formula & symmetry & system & functional & remark & electron affinity (EA) [eV] & lab value \\
\hline
MgO(11-20) & P6$_3$mc & 4.9 Å film & LDA & - & 2.99 & MgO (Fm-3m): electron affinity = 1.2 eV \\
InZnAsSe(11-20) & R3m & 12.5 Å film & LDA & - & 4.35 & - \\
HfTlS$_2$F(010) & P2$_1$/m & 5.5 Å film & HLE16 & - & 5.25 & - \\
Ga$_2$PBi(110) & I-42d & 10.4 Å film & r²SCAN & - & 3.99 & - \\
anticotunnite Li$_2$O(001) & - & 11.7 Å film & GGA-PBEsol & - & 1.08 & - \\
tetragonal TaAgO$_3$(100) & - & 11.0 Å film & LDA & - & 4.42 & - \\
Al$_2$PSb(11-20) & R3m & 4.1 Å film & BEEF-vdW & - & 3.84 & - \\
K3In2Br5 & I4/mmm & (110) surface, 6.5 Å film & r²SCAN & - & 1.69 & - \\
β-Co$_2$P$_2$O$_7$(110) & - & 5.0 Å film & HSE06 & - & 3.56 & - \\
AgRbO$_2$(100) & Cmcm & 4.6 Å film & HISS & - & 1.48 & - \\
Zr$_3$Hf$_2$S$_7$Se$_3$ & - & $\mathrm{Sn_{Hf}}$ center (next to 2 S and 4 Se) in a sheet, 1 in 4 & vdW-DF-C09 & - & 5.69 & - \\
La$_2$NSeF(110) & C2/m & 11.4 Å film & r²SCAN & - & 2.32 & - \\
MoWS$_2$Se$_2$ & P2/m & two-dimensional structure, 2 layers & MS1 & - & 3.53 & - \\
ReSeTe & - & neutral Se vacancy (site 1 of 2) in a sheet, 36-atom cell & r²SCAN & - & 4.31 & - \\
CdPb$_2$SeTe$_2$(110) & C2/m & 8.3 Å film & GGA-PBEsol & - & 3.64 & - \\
Ag$_3$RbSe$_2$(110) & C2/m & 8.3 Å film & GGA-PBEsol & - & 2.88 & - \\
TlHCl$_2$ & P2$_1$/m & two-dimensional structure, 3 layers & LDA & - & 3.51 & - \\
Pd2Se3 & - & neutral Se-on-Pd antisite in a sheet, 20-atom cell & HISS & - & 4.37 & - \\
YBr3 & - & neutral Y vacancy in a sheet, 32-atom cell & LDA & - & 6.32 & - \\
VMo$_2$Se$_5$Te & - & two-dimensional structure & HSEsol & doubtful & 5.23 & - \\
Ti$_2$WO$_6$(10-10) & P-31m & 4.3 Å film & HSE06 & doubtful & 3.06 & - \\
HgRbBr$_3$(001) & C2/m & 20.4 Å film & LDA & - & 3.96 & - \\
Al$_2$SiTe(110) & I-42d & 18.9 Å film & r²SCAN & - & 4.29 & - \\
InGaB2As4 & P1 & (010) surface, 5.5 Å film & HISS & - & 5.01 & - \\
CaZnGe & P63/mmc & (11-20) surface, 8.5 Å film & HSE06 & - & 3.16 & - \\
Cd$_3$Mg$_2$S$_5$(010) & Imm2 & 10.2 Å film & LDA & - & 3.87 & - \\
orthorhombic SiAs2 & Pbam & sheet, 2 layers & TASK & - & 3.42 & - \\
LuHOSe(010) & P2$_1$/m & 7.8 Å film & SCAN & - & 2.16 & - \\
Li2HOCl & P4mm & sheet, 1 layer & HSE06+D3(BJ) & doubtful & 4.74 & - \\
Al$_2$AsBi(110) & I-42d & 4.3 Å film & r²SCAN & - & 3.49 & - \\
InHg$_2$AgS$_4$(010) & Cm & 4.1 Å film & HSE06 & - & 3.69 & - \\
β-SrCN$_2$(10-10) & - & 5.7 Å film & GGA-PBEsol & - & 2.88 & - \\